Computed values

| Formula | Space group | Case | experiment | Functional | Result |
|---|---|---|---|---|---|
| 4H-silicon carbide | - | B on the C site (B_{C}) (site 2 of 2), sublattice concentration 1/16 | - | PBE | lattice parameter along the a axis 3.102 Å; c 10.21 Å; average distance from the dopant site to its 4 nearest neighbors 1.954 Å; lattice volume change on a per-atom basis 1.371 % |
| silver | Fm3̄m | - | a = 4.09 Å (fcc, 300 K, derived from recommended density) | LDA | lattice parameter along the a axis 4.004 Å |
| Hf₂SnS₆ | C2/m | - | - | PBE+D3(BJ) | lattice parameter along the a axis 13.27 Å; lattice parameter b 3.616 Å; c 8.539 Å; calculated density 5.578 g/cm³; avg. NN distance r_NN 2.525 Å; β (conventional cell) 103.9 ° |
| cubic barium zirconate | - | - | a = 4.19 Å | PBEsol | lattice parameter along the a axis 4.191 Å |
| LiAuO | I4/mmm | Pb substituting for Li, 8.33% Pb | - | PBE | lattice parameter along the a axis 9.196 Å; c 4.139 Å; average distance from the dopant site to its 4 nearest neighbors 2.638 Å; lattice volume change on a per-atom basis 5.252 % |
| ordered Mo₀.₂₅W₀.₇₅Te₂ | Pm | Br on the Te site (Br_{Te}) (site 7 of 8), Br doping level: 12.5% | - | r2SCAN+D3(BJ) | lattice parameter along the a axis 6.256 Å; lattice parameter b 3.473 Å; c 14.27 Å; average distance from the dopant site to its 3 nearest neighbors 2.782 Å; lattice volume change on a per-atom basis -0.692 % |
| Cu₄SnN₄ | P4̄3m | - | - | PBE | lattice parameter along the a axis 4.808 Å |
| Pb₃ZrTi₂O₉ | P4mm | F on the O site (F_{O}) (site 6 of 6), sublattice concentration 1/18 | - | PBE | lattice parameter along the a axis 4.014 Å; c 12.90 Å; mean shortest interatomic distance from the doping site 2.012 Å; lattice volume change on a per-atom basis -4.143 % |
| Li₂Mo₆P₃Cl₃ | Pm | - | - | PBE+D3(BJ) | lattice parameter along the a axis 7.998 Å; lattice parameter b 4.383 Å; c 8.171 Å |
| Al₄HfZrC₅ | R3m | - | - | PBEsol | lattice parameter along the a axis 3.321 Å; c 40.76 Å |
| ordered Mg₀.₄Cd₀.₂Zn₀.₄O | Cm | - | - | r²SCAN | lattice parameter along the a axis 10.92 Å; lattice parameter b 3.288 Å; c 8.108 Å; β (conventional cell) 119.9 ° |
| ordered Sn₀.₂₅Si₀.₂₅Ge₀.₅ | P3m1 | C on the Ge site (C_{Ge}) (site 1 of 6), sublattice concentration 1/18 | - | PBE | lattice parameter along the a axis 4.125 Å; c 20.35 Å; average distance from the dopant site to its 4 nearest neighbors 2.132 Å; lattice volume change on a per-atom basis -3.303 % |